| crystal | case | functional | remark | result |
|---|---|---|---|---|
| gaseous MoOCl(NEt2) | name: chloro(diethylamido)oxomolybdenum | G0W0@ωB97X-D3(BJ)//ωB97X-D3(BJ) | not checked against measurements; a ground state's spin is unsure | ionisation energy of occupied level 25, counted from the highest, degenerate levels grouped 19.9 eV; ionisation energy of occupied level 26, counted from the highest, degenerate levels grouped 20.7 eV; ionisation energy of occupied level 27, counted from the highest, degenerate levels grouped 23.4 eV; ionisation energy of occupied level 28, counted from the highest, degenerate levels grouped 23.8 eV; ionisation energy of occupied level 29, counted from the highest, degenerate levels grouped 25.0 eV; ionisation energy of occupied level 30, counted from the highest, degenerate levels grouped 27.6 eV |
| gaseous Hf(MeCp)(NMe2)3 | name: tris(dimethylamido)(methylcyclopentadienyl)hafnium | G0W0@ωB97X-D3(BJ)//ωB97X-D3(BJ) | not checked against measurements | ionisation energy of occupied level 25, counted from the highest, degenerate levels grouped 39.1 eV |
| gaseous Ir(thd) | name: (2,2,6,6-tetramethyl-3,5-heptanedionato)iridium | G0W0@ωB97X-D3(BJ)//ωB97X-D3(BJ) | not checked against measurements | ionisation energy of occupied level 25, counted from the highest, degenerate levels grouped 23.7 eV; ionisation energy of occupied level 26, counted from the highest, degenerate levels grouped 25.8 eV; ionisation energy of occupied level 27, counted from the highest, degenerate levels grouped 31.8 eV |